Simulation summary

HSE06 predicts that Tl2SiS3 (C2/m) has a calculated smallest valence-to-conduction band gap at the same k-point of 2.881 eV. In the lab, Tl2SiS3 (P-1) shows a band gap of 2.6 eV.